First-principles data

According to DFT (r2SCAN), BeAlF5 (P4/n) has a theoretical energy gap of 9.35 eV.
According to hybrid DFT (HSE06), tetragonal AgLaO₄Ti (P4/nmm) has a theoretical energy gap of 3.06 eV.